Calculated properties

formula, system, theory, remark, CQ(³³S) [MHz], spin density integrated over the atom's Voronoi cell [electrons]
Si, "Pt-S pair (Pt_{Si}–S_{Si}), charge 0, spin 1, about C3v symmetry, nucleus: S with 3 Si at 2.32 Å and 1 Pt at 2.42 Å, part of the defect, 2.42 Å from the atom with the most spin", DD-PBE0 on HSE06 geometries, the ground state is unsure; sensitive to the k-mesh, 16.1, 0.048